We ran DFT-PBEsol on AgScSr2Te4 in P2/m and found that its VRH shear modulus G is 20.55 GPa, its E_VRH is 53.69 GPa, its maximum zone-centre vibrational frequency of the computational cell is 208.0 cm-1, its νH is 0.306, its aggregate compressional wave velocity VP is 3.584 km s⁻¹ and its shear sound speed (polycrystalline) is 1.895 km s⁻¹.
When CuRhMg4 in I422 is calculated with DFT-PBEsol, the volume is 18 Å³ per atom.
We ran DFT (LDA) on Zn3Ag3Mg in P6_3/m and found that its mean density of states in a window of roughly ±0.4 eV centred on EF is 0.261 states/eV per atom.
We ran DFT-HSE06 on an In3PtIr2Mg3(10-10) slab in P-62m (film 19.7 angstroms in thickness) and found that its calculated band gap is 0.0 eV.
We ran DFT-r2SCAN on a Sn2YMg(100) slab in I4/mmm (film 9.0 angstroms in thickness) and found that its surface energy γ is 0.7 J/m2.
When an Au4Ti(101) slab in I4/m (film 16.9 angstroms in thickness) is calculated with EAM (force field), the surface energy γ is 1.2 J/m2.
We ran DFT-r2SCAN on the point defect Si_Al (12-fold site) in Al6Pd5 in C2/m (site fraction 1/30) and found that its length of lattice vector a is 7.434 angstrom, its unit-cell edge length b is 12.64 angstrom, its unit-cell edge length c is 4.255 angstrom, its ⟨dNN⟩ (dopant site, 12-fold coordination) is 2.795 angstrom and its ΔV_atom/V_atom is -0.176 %.
When the (11-20) surface of PtCoGe in P3m1 (6.1 Å film) is calculated with HSE12s, the magnetization M is 0.7 Bohr magnetons per atom.
When the point defect In_Pd in PdK2F3Cl in Amm2 (site fraction 1/4) is calculated with WC, the total magnetic moment per cell is 1 μ_B and the largest atomic spin magnetic moment is 0.697 μ_B.
When the neutral point defect V_Y in In5PdY3 in P31m (27-atom cell, chemical potentials of the pure elements) is calculated with DFT-HSE06 (remark: doubtful: it includes the strain energy of another functional's geometry), the defect formation enthalpy ΔHf is 3.2 eV.
When the point defect In_Tl (site 1 of 2) in Tl6SI4 in P4/mnc (site fraction 1/24) is calculated with DFT-r2SCAN, the ΔE_sub is 0.3 eV.
We ran PET-MAD-S 1.6 (machine-learned potential) on Ba2Au6ZnGa in R-3m (remark: without LO-TO splitting) and found that its maximum zone-center phonon frequency (no LO-TO splitting) is 258 cm-1.
When an Ag2KSbSe4(100) slab in I-42m (film 7.0 angstroms in thickness) is calculated with DFT-r2SCAN (remark: doubtful: the cells may differ in a second way, such as a distortion that only some of them made, so their differences needn't come from the stated change), the surface energy γ is 0.1 J/m2.
We ran DFT-PBEsol on D019 Ti3Sn in P63/mmc and found that its mean density of states in a window of roughly ±0.4 eV centred on EF is 1.200 states/eV per atom.
When the neutral point defect In_Na (5-fold site) in In2Na2SiS6 in Cc (44-atom cell, chemical potentials of the pure elements) is calculated with DFT-HSE06, the defect formation enthalpy ΔHf is 2.2 eV.
Measurements on PdS (P42/m) find a band gap of 1.6 eV (approximate, n-type). When a (101) slab of PdS (palladium(II) sulfide) in P4_2/mmc (film 9.1 angstroms in thickness) is calculated with DFT-HSE06, the calculated lowest direct bandgap is 1.431 eV.